First-principles data

(001) Co₂PS₃ surface (space group P2₁), slab: large by learned potential, on a structure that it relaxed and DFT didn't => H₂O adsorption energy from a machine learning potential (structure relaxed with that potential, not DFT) -0.74 eV, NH₃ adsorption energy from a machine learning potential (structure relaxed with that potential, not DFT) -1.24 eV, MLIP adsorption energy difference (H₂O minus NH₃) on an MLIP-relaxed structure without DFT relaxation 0.497 eV
(115) Al₄PdNi₁₅ surface (space group P4/mmm), slab: large by learned potential, on a structure that it relaxed and DFT didn't => H₂O adsorption energy from a machine learning potential (structure relaxed with that potential, not DFT) -0.42 eV, NH₃ adsorption energy from a machine learning potential (structure relaxed with that potential, not DFT) -0.89 eV, MLIP adsorption energy difference (H₂O minus NH₃) on an MLIP-relaxed structure without DFT relaxation 0.47 eV
(10-11) Co₁₃Fe₄Sm₂ surface (space group R3m), slab: large by learned potential, on a structure that it relaxed and DFT didn't => H₂O adsorption energy from a machine learning potential (structure relaxed with that potential, not DFT) -0.85 eV, NH₃ adsorption energy from a machine learning potential (structure relaxed with that potential, not DFT) -0.97 eV, MLIP adsorption energy difference (H₂O minus NH₃) on an MLIP-relaxed structure without DFT relaxation 0.123 eV